According to r2SCAN, BiSb (Amm2) has a flat-surface solar absorptance of 25 %, a quasi-static Q_LSPR (−ε1/ε2) at 633 nm of 0.97, an optical reflectivity at a wavelength of 633 nm of 76 % and a reflectance contrast between polarisations at 633 nm of 20 points. At the r2SCAN+rVV10 level, LaAgCdP2 (P3m1) shows a volume per atom of 22.2 Å³/atom. According to r2SCAN+rVV10, zincblende ZnSe has a density of 5.34 g/cm3, an energy above the convex hull of competing phases of -494 meV atom⁻¹ and a cohesion energy of 3.02 eV atom⁻¹. Measurements on ZnSe (F-43m) find a density of 5.266 g/cm³ and a cohesive energy of 2.58 eV per atom (printed per chemical bond, four bonds per atom pair). According to r2SCAN+rVV10, PtSnS (Pca21) has an electron density-of-states effective mass of 0.62 mₑ, a m*e along the lightest axis of 0.20 mₑ, a m*e along the heaviest axis of 0.33 mₑ, an energy separation to the next conduction band at the CBM of 0.64 eV, a density of states effective mass of holes mdh of 1.83 mₑ and a minimum eigenvalue of the hole effective-mass tensor of 0.31 mₑ. According to PBE, Cu2BeZn (P4/mmm) has a density of 7.36 g/cm3, an energy above the convex hull of competing phases of 11 meV atom⁻¹, a cohesion energy of 3.07 eV atom⁻¹ and an electronic DOS g(EF) of 0.25 per eV per atom. According to r2SCAN+rVV10, NaBiCu2Cl6 (R-3) has a volume per atom of 24.2 Å³/atom. According to r2SCAN, SrAcCu2Sb2 (P-3m1) has a heat of formation of -0.85 eV atom⁻¹. At the r2SCAN level, Zr2Fe3Ni (R-3m) shows a density of 7.80 g/cm3, an energy above the convex hull of competing phases of 50 meV atom⁻¹, a cohesion energy of 5.22 eV atom⁻¹ and an electronic DOS g(EF) of 0.65 per eV per atom. According to PBEsol, NaLiMoO4 (Imma) has a net spin moment of 0.00 μB per atom. According to r2SCAN+rVV10, NaTlHPO3 (C2) has a heat of formation of -1.73 eV atom⁻¹. At the PBEsol level, SrMgSi3 (I4mm) (wavelength: 300, thickness: 10) shows a CIELAB b* of -2, a chroma of 5, a flat-surface solar absorptance of 35 %, a visible light transmittance of a film 10 nm thick of 19 %, a width of the spectral range with hyperbolic behavior of 0.74 eV and a reflectance contrast between polarisations at 300 nm of 22 points. At the r2SCAN+rVV10 level, ScNiSi3 (Cmmm) shows a density of 4.16 g/cm3, a cohesion energy of 5.37 eV atom⁻¹ and an electronic DOS g(EF) of 0.241 per eV per atom. As measured, ScNiSi3 (Amm2) has a density of 4.09 g/cm³ (measured density). At the r2SCAN+rVV10 level, CaYTe2 (P4/mmm) shows a density of 5.32 g/cm3, an energy above the convex hull of competing phases of 33 meV atom⁻¹, a cohesion energy of 4.61 eV atom⁻¹ and an electronic DOS g(EF) of 0.33 per eV per atom. At the r2SCAN level, CdThN2 (R-3m) shows a net spin moment of 0.00 μB per atom. At the r2SCAN+U level, Ni2UO6 (C2/m) shows a calculated electronic band gap of 0.15 eV. According to r2SCAN, ScInPb2 (P4/mmm) has a heat of formation of -0.23 eV atom⁻¹.